According to r2SCAN, ordered SrTa0.5Nb0.5O3 [Fm-3m] has an absorption cross section per unit volume of a small sphere in water from 400 to 700 nm of 20 μm²/μm³ and an absorption cross section per unit volume of a small sphere in water from 700 to 1350 nm of 47 μm²/μm³. According to r2SCAN, the scandium bismuth phosphide Sc4BiP2 [Cmcm] has an optical dielectric constant (real part, 633 nm) of 11 and a dielectric loss factor ε″ at 633 nm wavelength of 12. At the r²SCAN+U level, the potassium magnesium vanadium fluoride KMgVF6 [Imma] shows a ΔE_hull of 31 meV atom⁻¹ and a density ρ of 2.80 g/cm³. At the r2SCAN level, BaRh2IrGa4 [R-3m] shows a partial DOS of Ba 5d states at E_F per eV and Ba atom of 0.77, a partial DOS of Rh 4d states at E_F per eV and Rh atom of 0.46, a partial DOS of Ir 5d states at E_F per eV and Ir atom of 0.37, a partial DOS of Ga 4s states at E_F per eV and Ga atom of 0.022 and a partial DOS of Ga 4p states at E_F per eV and Ga atom of 0.23. According to HSE06, Rb(H2)(SeH) [Pmc21] has a calculated E_gap of 4.32 eV. At the r2SCAN level, Ta5Mo3 intermetallic [P2/m] shows a product of resistivity and electron mean free path along the least favourable axis of 10.2 ×10⁻¹⁶ Ω m². According to r2SCAN, the calcium nickel antimonide CaNi2Sb2 [C2/m] has an unscreened plasma energy of the conduction electrons of 4.55 eV, a smallest principal value of unscreened ħω_p of 4.22 eV, an energy of the lowest plasmon mode of 14.97 eV, a plasmonic figure of merit −ε′/ε″ at 633 nm of 0.22, an opaque-surface solar absorptance α_sol of 48 % and a T_lum (film thickness 10 nm) of 42 %. At the r2SCAN level, Ti2TaIn intermetallic [P4/mmm] (remark: metallic, and in good metals electrons carry most of the heat) shows an electronic contribution to the thermal conductivity (WF law, PBEsol, 300 K) of 22 W/mK, a B/G of 1.97, a longitudinal speed of sound of 4.75 km s⁻¹, a transverse sound velocity of 2.61 km s⁻¹, an average sound speed v_avg of 2.91 km s⁻¹, a Debye temp. of 329 K and a κ_min of 0.80 W/mK.